Sc4Pd2In5 (P2/m), (20-3) surface; DFT (r2SCAN); vacuum work function 4.0 eV
monoclinic La5Hg2 (C2/c, No. 15), (100) surface plane; DFT (r2SCAN); vacuum work function 2.8 eV
Sc3Cu4Si4 (Immm), (114) surface; DFT (PBEsol); vacuum work function 4.3 eV
orthorhombic MgZr8 (Cmcm, No. 63), (110) surface plane; DFT (r2SCAN); vacuum work function 3.7 eV
SmIrSb (Pnma), (100) surface; r2SCAN+rVV10; vacuum work function 2.5 eV
orthorhombic lutetium disilicide (Cmcm, No. 63), (111) surface plane; DFT (r2SCAN); vacuum work function 4.0 eV
hexagonal Y3PdAl3Si2 (P-62m, No. 189), (10-10) surface plane; DFT (r2SCAN); vacuum work function 2.9 eV
rhombohedral V6Mo (R-3, No. 148), (4-3-11) surface plane; DFT (r2SCAN); vacuum work function 3.7 eV
orthorhombic WMn2B4 (Immm, No. 71), (110) surface plane; DFT (r2SCAN); vacuum work function 4.7 eV
orthorhombic NaHgIn4 (Cmmm, No. 65), (151) surface plane; DFT (r2SCAN); vacuum work function 3.6 eV
rhombohedral Ti3WC4 (R-3m, No. 166), (01-18) surface plane; DFT (r2SCAN); vacuum work function 4.0 eV
hexagonal Zr5CuBi3 (P63/mcm, No. 193), (21-30) surface plane; DFT (r2SCAN); vacuum work function 3.9 eV
orthorhombic NbVP (Pnma, No. 62), (112) surface plane; DFT (r2SCAN); vacuum work function 4.2 eV
tetragonal GdPt2Si2 (P4/nmm, No. 129), (101) surface plane; r2SCAN+rVV10; vacuum work function 3.4 eV
orthorhombic Ti3N2 (Immm, No. 71), (130) surface plane; DFT (r2SCAN); vacuum work function 3.2 eV
δ-Ce11O20, (1-20) surface plane; DFT (r2SCAN); vacuum work function 3.7 eV
orthorhombic Sc2GaGe (Amm2, No. 38), (110) surface plane; DFT (r2SCAN); vacuum work function 4.1 eV
rhombohedral Mg8Au6Al (R-3, No. 148), (2-1-16) surface plane; DFT (r2SCAN); vacuum work function 3.9 eV
Hf2ZrCo9 (R-3m), (01-18) surface; DFT (r2SCAN); vacuum work function 4.3 eV
orthorhombic CaAu (Cmcm, No. 63), (111) surface plane; r2SCAN+rVV10; vacuum work function 3.1 eV
cubic Nb3Mo (Fm-3m, No. 225), (110) surface plane; DFT (r2SCAN); vacuum work function 4.5 eV
tetragonal LaPd2Al2 (P4/nmm, No. 129), (111) surface plane; DFT (r2SCAN); vacuum work function 3.7 eV
orthorhombic KBa4O5 (Immm, No. 71), (105) surface plane; r2SCAN+rVV10; vacuum work function 3.5 eV
tetragonal YCu2Sb2 (P4/nmm, No. 129), (103) surface plane; r2SCAN+rVV10; vacuum work function 4.3 eV
monoclinic Ti2NbC (C2/m, No. 12), (11-2) surface plane; DFT (r2SCAN); vacuum work function 4.2 eV
trigonal Nb3W2Mo4 (P-3m1, No. 164), (01-13) surface plane; DFT (r2SCAN); vacuum work function 4.5 eV
trigonal discandium carbide (P-3m1, No. 164), (0001) surface plane; DFT (r2SCAN); vacuum work function 3.8 eV
cubic BaBi3 (Pm-3m, No. 221), (331) surface plane; r2SCAN+rVV10; vacuum work function 3.2 eV
trigonal Bi2Ga2Se5 (P-3m1, No. 164), (0001) surface plane; r2SCAN+rVV10; vacuum work function 4.8 eV
orthorhombic PrTl2 (Cmmm, No. 65), (010) surface plane; DFT (r2SCAN); vacuum work function 3.2 eV
LaAg8Al4 (I4/mmm), (001) surface; DFT (r2SCAN); vacuum work function 4.1 eV
hexagonal Hf3Se2 (P63/mmc, No. 194), (10-10) surface plane; r2SCAN+rVV10; vacuum work function 4.1 eV